Calculated properties

According to HSE06, the Al–Mg complex (Al_Ga–Mg_Ga) in hexagonal GaN has a net spin magnetic moment m_s at defect charge 0 of 1 Bohr magnetons and a net spin magnetic moment m_s at defect charge -1 of 0 Bohr magnetons. At the r²SCAN level, SrAl2H2 (01-11) (P-3m1, trigonal) (outermost layer H, subsurface Al) shows a H surface-atom displacement along the outward normal, referenced to the slab center of 0.02 Å. According to HSE06, O on P's site in SrCa2P2 (P-3m1) has a (+1/0) defect level above the top of the valence band of 1.89 eV and a (+1/0) defect level below the bottom of the conduction band of 0.43 eV. According to r2SCAN+rVV10, C12H8Ca2O6 (011) (P2_1/c, monoclinic) (outermost layer O (out of HO), subsurface H, H (out of HO) and O, from the bulk band edges) has an electron affinity of 2.92 eV. At the HSE06 level, the Mg–Si complex (Mg_Hf–Si_Hf) in monoclinic HfO2 (remark: the host may rearrange around Mg_Hf–Si_Hf(0)) shows a (0/-2) defect level above the top of the valence band of 1.63 eV and a (0/-2) defect level below the bottom of the conduction band of 4.06 eV. At the r²SCAN level, Zr3RuO (021) (Cmcm, orthorhombic) (outermost layer a half layer of O, subsurface Zr) shows an isotropic surface stress f (tensile positive) of 0.6 N/m. According to r²SCAN, a neutral Ge vacancy in Li2Pr2Ge3 (Cmcm) (site 8f at 0 0.06 0.57, Ge-rich) has a formation energy before relaxation of 2.10 eV. At the r²SCAN level, GdH3 (0001) (P-3c1, trigonal) (outermost layer 3 H, subsurface H) shows a local moment on the gadolinium atoms nearest the surface of 6.83 Bohr magnetons. According to r2SCAN with HSE06 band edges, Pr substituting for Bi in BiAsO4 (P2_1/c, monoclinic) (growth conditions most conducive to defect formation) has a formation energy at the VBM for charge state 0 of 0.02 eV. At the DD-RSH-CAM level, Ge substituting for B in CaSi(BO3)2 (R-3, rhombohedral) shows a (+1/-1) defect level above the top of the valence band of 6.69 eV and a (+1/-1) defect level below the bottom of the conduction band of 3.57 eV. At the r²SCAN level, NdCr4Al8 (110) (I4/mmm, tetragonal) (outermost layer a half layer of Cr, subsurface 2 Al) shows a work function of 4.26 eV. According to r²SCAN, the (001) surface of Ti3C2O (C2/m) (ending in half a plane of CO2 over 3 Ti) has an isotropic surface stress f (tensile positive) of -0.7 N/m. At the HSE06 level, O substituting for As in chalcopyrite MgSiAs2 shows a (+1/0) defect level above the top of the valence band of 0.61 eV, a (+1/0) defect level below the bottom of the conduction band of 1.19 eV, a (0/-1) defect level above the top of the valence band of 1.10 eV and a (0/-1) defect level below the bottom of the conduction band of 0.70 eV. At the r2SCAN with HSE06 band edges level, a H interstitial in scheelite-type CaZnF4 shows a (+1/-1) defect level above the top of the valence band of 5.40 eV and a (+1/-1) defect level below the bottom of the conduction band of 2.35 eV. At the HSE06 level, YAl7N8 (021) (Cm, monoclinic) (outermost layer Al4N3, subsurface N, from the bulk band edges) shows an electron affinity of 1.90 eV. According to HSE06, a H interstitial in cubic Hf3N4 (I-43d, cubic) has a (+1/0) defect level above the top of the valence band of 1.95 eV and a (+1/0) defect level below the bottom of the conduction band of 0.00 eV. According to r2SCAN with HSE06 band edges, P vacancy in RuAsP (Pmn21) has a number of unpaired spins in charge state -1 of 0.00 and a number of unpaired spins in charge state -2 of 1. According to r2SCAN with HSE06 band edges, Ga vacancy in CaGa2As2 (R-3m) (in the growth that favours it most) (remark: further charges may be stable) has a defect formation energy at mid-gap of 0.59 eV. According to r²SCAN, Bi2P4O13 (110) (C2/c, monoclinic) (outermost layer 2 O, subsurface Bi2O4) has an offset of occupied surface levels above the VB edge of 0.42 eV, a depth of empty surface states below the conduction band minimum of 0.21 eV and an isotropic surface stress f (tensile positive) of 0.7 N/m. According to r2SCAN+rVV10 with HSE06 band edges, a Te-site vacancy in MgHg2Cd2Te5 (I-4m2, tetragonal) (Wyckoff 2c, x = 0, y = 0.5, z = 0.25, in the chemical potential limit that most favors the defect) has a defect formation energy at mid-gap of 1.27 eV. At the HSE06 level, GaOCl (Pmmn) shows a calculated monolayer bandgap E_g of 5.65 eV. According to r2SCAN+rVV10 with HSE06 band edges, an As interstitial in 2H-WSe2 (remark: further charges may be stable) has a (+2/0) defect level above the top of the valence band of 0.24 eV, a (+2/0) defect level below the bottom of the conduction band of 1.26 eV, a (0/-1) defect level above the top of the valence band of 0.33 eV and a (0/-1) defect level below the bottom of the conduction band of 1.17 eV. At the r²SCAN level, RbSbBrF3 (010) (P-1, triclinic) (outermost layer F, subsurface Sb) shows a F surface-atom displacement along the outward normal, referenced to the slab center of -0.20 Å. According to r²SCAN, the (103) surface of Sr2Bi2Ti2OF2 (I4/mmm) (ending in Bi over F, Sr, Ti, Sr, F, Bi and TiO and, on the other side, ending in TiO over Bi) has a mean surface excess energy per unit area of 0.72 J m⁻² and a mean tensile surface stress averaged over in-plane directions of 1.1 N/m.